Computed values

Within r2SCAN on HSE06 geometries, Sn on a lattice site next to interstitial Ni (Sn_Si–Ni_i) in Si (charge +1, spin 1/2, about Cs symmetry, nucleus: Si with 4 Si at 2.34 to 2.36 Å, 4.57 Å from the atom with the most spin, mean of 2 alike) (remark: sensitive to the k-mesh; the isotropic part lacks core polarization) is found to have a Fermi-contact hyperfine coupling a for silicon-29 of -5.32 MHz and a ²⁹Si anisotropic HFCC A_aniso (A∥ = A_iso + 2A_aniso) of -2.86 MHz.
Within PBEsol on HSE06 geometries, an Y substitutional on Zr next to a vacant O site (YZr–VO) in zircon-type ZrSiO4 (charge 0, spin 1/2, about Cs symmetry, nucleus: Si with 3 O at 1.61 to 1.62 Å, with the most spin) (remark: this charge is never the stable one; the isotropic part lacks core polarization) is found to have a Fermi-contact hyperfine coupling a for silicon-29 of -502 MHz and a ²⁹Si anisotropic HFCC A_aniso (A∥ = A_iso + 2A_aniso) of -38.9 MHz.
A Ga substitutional on Si (GaSi) in β-SiC (3C polytype, charge 0, spin 1/2, about C3v symmetry, nucleus: Si with 4 C at 1.86 to 1.90 Å, 1.86 Å from the atom with the most spin, mean of 3 alike) was studied in HSE06 (remark: the isotropic part lacks core polarization), where its Fermi-contact hyperfine coupling a for silicon-29 equals 21.9 MHz and its ²⁹Si anisotropic HFCC A_aniso (A∥ = A_iso + 2A_aniso) equals -0.79 MHz.
A Si-on-N antisite next to a Ti substitutional on Si (SiN–TiSi) in β-Si3N4 (charge +3, spin 1, on the N site with 3 Si at a mean 1.74 Å, about Cs symmetry, nucleus: Si with 4 N at 1.67 to 1.88 Å and 1 Si at 2.50 Å, 2.95 Å from the atom with the most spin) was studied in DD-PBE0 on HSE06 geometries (remark: the isotropic part lacks core polarization), where its Fermi-contact hyperfine coupling a for silicon-29 equals -3.77 MHz and its ²⁹Si anisotropic HFCC A_aniso (A∥ = A_iso + 2A_aniso) equals -0.42 MHz.
Within PBEsol on HSE06 geometries, a Co substitutional on Si (CoSi) in zinc-blende Si0.5Ge0.5 (an ordered alloy, charge -2, spin 3/2, about Td symmetry, nucleus: Si with 4 Ge at 2.39 to 2.41 Å, 3.92 Å from the atom with the most spin, mean of 12 alike) (remark: rough, as it's sensitive to the k-mesh; the isotropic part lacks core polarization) is found to have a Fermi-contact hyperfine coupling a for silicon-29 of -5.15 MHz and a ²⁹Si anisotropic HFCC A_aniso (A∥ = A_iso + 2A_aniso) of -0.79 MHz.
A Cr substitutional on Si (CrSi) in sinoite (Si2N2O) (charge -1, spin 3/2, about C1 symmetry, nucleus: Si with 1 O at 1.63 Å and 3 N at 1.68 to 1.73 Å, 3.08 Å from the atom with the most spin) was studied in HSE06 (remark: the isotropic part lacks core polarization), where its Fermi-contact hyperfine coupling a for silicon-29 equals -6.08 MHz and its ²⁹Si anisotropic HFCC A_aniso (A∥ = A_iso + 2A_aniso) equals -0.78 MHz.
A F substitutional on O next to a Si substitutional on La (FO–SiLa) in A-type La2O3 (charge +1, spin 1/2, on the O site with 6 La at a mean 2.73 Å, about C1 symmetry, nucleus: Si with 4 O at 1.65 to 1.68 Å, part of the defect, 3.97 Å from the atom with the most spin) was studied in r2SCAN on HSE06 geometries (remark: this charge is never the stable one; the cell is far too small for this state; the isotropic part lacks core polarization), where its Fermi-contact hyperfine coupling a for silicon-29 equals -14.1 MHz and its ²⁹Si anisotropic HFCC A_aniso (A∥ = A_iso + 2A_aniso) equals -0.33 MHz.
Within r2SCAN on HSE06 geometries, an O substitutional on As next to a Si substitutional on As (OAs–SiAs) in GaAs (charge -1, spin 1/2, about C1 symmetry, nucleus: Si with 4 Ga at 2.37 to 2.42 Å, part of the defect, 4.53 Å from the atom with the most spin) (remark: this charge is never the stable one; rough, as it's sensitive to the k-mesh; the isotropic part lacks core polarization) is found to have a Fermi-contact hyperfine coupling a for silicon-29 of -3.86 MHz and a ²⁹Si anisotropic HFCC A_aniso (A∥ = A_iso + 2A_aniso) of -0.99 MHz.